DFT results

Ag4S2SiSnTe4 (Cm, No. 8)
functional: PET-OMAD-S (machine-learned potential)
Hill-averaged shear modulus GH: 11.39 GPa
E_VRH: 31.45 GPa
highest Γ-point phonon frequency of the simulation cell: 419.3 cm-1
Ag2SnSTe2–Ag2SiSTe2 mixing energy (Cmc21 endmembers as reference): -4.429 meV per atom
Poisson's ratio (Voigt–Reuss–Hill average): 0.380
vL (polycrystal): 3.182 km/s

ScTaO4 (Pmn21)
functional: DFT (PBEsol)
Hill-averaged shear modulus GH: 24.81 GPa
E_VRH: 69.31 GPa
Poisson's ratio (Voigt–Reuss–Hill average): 0.397
vL (polycrystal): 5.912 km/s
polycrystalline shear wave velocity: 2.445 km/s